DFT (PBEsol) predicts that pyrochlore yttrium hafnate has a magnetic moment of 0.00 μB/atom.
r2SCAN meta-GGA predicts that ZnZrGe in Pnma has a magnetic moment of 0.00 μB/atom.
r2SCAN meta-GGA predicts that Pd₉Si₂ in Pnma has a magnetic moment of 0.00 μB/atom.
r2SCAN+rVV10 gives BiNi₇Na in P4/nmm (remark: the magnetic order is undecided) a magnetic moment of 0.52 μB/atom.
r2SCAN+rVV10 gives Ga₃NaTe₅ in P2₁3 a magnetic moment of 0.00 μB/atom.
r2SCAN meta-GGA predicts that RhVO4 in P-421m has a magnetic moment of 0.00 μB/atom.
r2SCAN meta-GGA gives Cs3Ni2Se4 in P-1 (remark: the magnetic order is undecided) a magnetic moment of 0.00 μB/atom.
r2SCAN meta-GGA predicts that Na₄GeNb₂TeO₁₂ in C2 has a magnetic moment of 0.00 μB/atom.
r2SCAN+U predicts that Ni3V2O8 in Pmna (remark: the magnetic order is undecided) has a magnetic moment of 0.15 μB/atom.
r2SCAN meta-GGA gives AlCuSi₂As₄ in I-4 a magnetic moment of 0.00 μB/atom.
r2SCAN meta-GGA predicts that MgSnTaS6 in P312 has a magnetic moment of 0.00 μB/atom.
r2SCAN meta-GGA gives Ni₄Ge₃P₉ in R-3 a magnetic moment of 0.00 μB/atom.
r2SCAN meta-GGA predicts that HgCu₇TeI₇ in R3m has a magnetic moment of 0.00 μB/atom.
r2SCAN meta-GGA predicts that OsRb₂O₅ in Pnma has a magnetic moment of 0.00 μB/atom.
r2SCANh gives Sn₁₆Zn₁₅PdAs₈P₂₄ in P1 (remark: the magnetic order is undecided) a magnetic moment of 0.03 μB/atom.
r2SCAN+rVV10 gives AgTaMoS4 in Pmma a magnetic moment of 0.00 μB/atom.
r2SCAN meta-GGA gives CdLiTeBr in Pmn2₁ a magnetic moment of 0.00 μB/atom.
r2SCAN meta-GGA gives NaHf₅Zr₄Al₆C₁₂Bi₂ in P-3m1 a magnetic moment of 0.00 μB/atom.
r2SCAN meta-GGA gives Pt₄Ni₅ in I4/mmm a magnetic moment of 0.65 μB/atom.
HSE06 hybrid DFT predicts that Na2PdS in Cmcm has a magnetic moment of 0.00 μB/atom.
rev-vdW-DF2 predicts that gallium(III) sulfide in R-3m has a magnetic moment of 0.00 μB/atom.
r2SCAN+rVV10 predicts that BaIn3NbMo11S12 in Pm has a magnetic moment of 0.00 μB/atom.
r2SCAN+rVV10 gives AlLaLi₂Te₄ in I-42m a magnetic moment of 0.00 μB/atom.
r2SCAN meta-GGA predicts that WScYN₄ in Pnma has a magnetic moment of 0.00 μB/atom.